DFT results

* (133) twinning boundary of C54 TiSi2, with a the shortest axis and c the longest: r²SCAN (remark: not checked against measurements) grain-boundary energy γGB 0.612 J m-2, V_exc per unit area 0.06 Å
* perovskite SrTiO3 with 1 Ca for Ti and 1 O vacancy in 8 formula units, lowest arrangement found, stress-free, space group P1, pseudocubic axes a ≤ b ≤ c: PBEsol on r2SCAN+rVV10 geometries (remark: not checked against measurements) mean Born effective charge Z*aa of Ca 2.32 e, mean Born effective charge Z*bb of Ca 3.32 e, average c-axis Born charge of calcium 3.33 e, mean Born effective charge Z*aa of O -2.84 e, mean Born effective charge Z*bb of O -2.90 e, average c-axis Born charge of oxygen -2.88 e